DFT results

| crystal | system | functional | mag. moment on the AlF (atomic spheres, 58.6 fs) [μB] | mag. moment on the AlF (atomic spheres, 70.55 fs) [μB] | mag. moment on the AlF (atomic spheres, 83.02 fs) [μB] | mag. moment on the AlF (atomic spheres, 95.68 fs) [μB] |
|---|---|---|---|---|---|---|
| fluorinated α-Al2O3(1-102), with 8.2 terminal F and 8.2 bridging F per nm² | recoil ejection of AlF from the surface, kick along the outward normal to the group AlF as a whole, which has 3 Al-O and 2 Al-F bonds to the surface and whose Al lies 1.57 Å below the highest atom, 1.22 nm² cell at 0 K, one trajectory after a recoil of 15.79 eV | r²SCAN molecular dynamics | 0.38 | 0.39 | 0.38 | 0.39 |